{"formula": "amorphous InGaZnO_x (In/Ga/Zn molar ratio 1/3/2)", "case": "O atom (neighbours Ga at 1.83 Å (which has 4 O), Ga at 1.89 Å (4 O), Zn at 2.18 Å (5 O), In at 2.50 Å (6 O); 3.86 Å from the defect) at an O vacancy (charge +2; the missing O was bonded to 3 Ga; nearest metals Ga at 1.9 Å, Ga at 2.1 Å, Ga at 2.4 Å, Ga at 3.3 Å and Ga at 3.3 Å), broadened by 1 eV, energy scale aligned to the experimental peak of ZnO", "xc": "r2SCAN with a full core hole", "remark": "not checked against measurements; a learned potential made the glass; includes a lasting rearrangement of the glass", "peak cross-section of the O K-edge absorption (1st of 3 peaks) [Mb]": 1.18, "peak cross-section of the O K-edge absorption (2nd of 3 peaks) [Mb]": 0.92, "peak cross-section of the O K-edge absorption (3rd of 3 peaks) [Mb]": 0.70}
{"formula": "the reactant complex of the gas-phase abstraction TiF4 + GeH3 → TiF3 + GeH3F", "case": "doublet", "xc": "ωB97M-V//ωB97X-D3(BJ)", "remark": "not checked against measurements", "enthalpy at 298 K relative to the separated reactants [kJ/mol]": -1.4}
{"formula": "magnesium oxide", "sg": "Fm-3m, #225", "case": "hydrogen–nitrogen defect pair (H_i–N_O), charge +1, spin 1/2, about Cs symmetry, nucleus: O with 6 Mg at 2.10 to 2.12 Å, 2.96 Å from the atom with the most spin, mean of 2 alike", "xc": "r2SCAN on HSE06 geometries", "quadrupole coupling eQVzz/h of ¹⁷O [MHz]": 0.33, "net spin on the atom (in its Voronoi cell) [electrons]": 0.015}
{"formula": "pre-reaction complex of the gas-phase protolysis Ti(CH3O)3I + CH3OH → Ti(CH3O)4 + HI", "case": "calculated as a singlet", "xc": "r2SCAN-D4//ωB97X-D3(BJ)", "remark": "not checked against measurements", "enthalpy at 298 K relative to the separated reactants [kJ/mol]": -45.5}
{"formula": "gaseous TeH(vinyl)", "case": "name: hydrido(vinyl)tellurium", "xc": "G0W0@ωB97X-D3(BJ)//ωB97X-D3(BJ)", "remark": "not checked against measurements", "binding energy of occupied level 8 (counted from the highest, with levels of like energy grouped) [eV]": 20.5, "binding energy of occupied level 9 (counted from the highest, with levels of like energy grouped) [eV]": 24.6}
{"formula": "hexagonal lanthana", "case": "tin atom occupying a lanthanum lattice site (Sn_La), total magnetic moment 1 μB for q = -2 and 0 μB for q = -3", "xc": "DFT-HSE06", "remark": "one charge is never the lowest (negative U); the same atoms are lower as another defect; such energies were too low in their lab check", "vertical photoionization energy (electron release from charge -3) [eV]": 1.95}
{"formula": "Σ7 (321)[-111] symmetric tilt grain boundary in fcc Cu", "case": "laterally clamped tension normal to the boundary at 0 K, bicrystal with 50 sites, least width 4.4 Å, boundary spacing 12 Å, 450 eV energy cutoff, clean bicrystal length as gauge length, tension counted positive", "xc": "RPBE", "normal stress (at 0% strain) [GPa]": -0.4, "normal stress (at 3% strain) [GPa]": 3.9, "normal stress (at 6% strain) [GPa]": 7.2, "normal stress (at 9% strain) [GPa]": 9.8, "normal stress (at 12% strain) [GPa]": 11.5, "normal stress (at 15% strain) [GPa]": 12.2}
{"formula": "pristine W(110)", "case": "C atom (bonded to H and 2 C, and to 2 W of the surface) of intact adsorbed benzaldehyde, coverage 0.88 × 10¹⁴ cm⁻²", "xc": "r2SCAN ΔSCF on r2SCAN+rVV10 geometries", "remark": "not checked against measurements", "core-level C 1s binding-energy shift (relative to C bonded to H and 2 C in gaseous benzaldehyde, 1.39 and 1.39 Å from its heavy neighbours, after adding the adsorbate-free surface's work function) [eV]": -1.24, "initial-state part of the C 1s shift (relative to C bonded to H and 2 C in gaseous benzaldehyde, 1.39 and 1.39 Å from its heavy neighbours, after adding the adsorbate-free surface's work function) [eV]": 1.65, "final-state (screening) part of the C 1s shift (relative to C bonded to H and 2 C in gaseous benzaldehyde, 1.39 and 1.39 Å from its heavy neighbours, after adding the adsorbate-free surface's work function) [eV]": -2.89}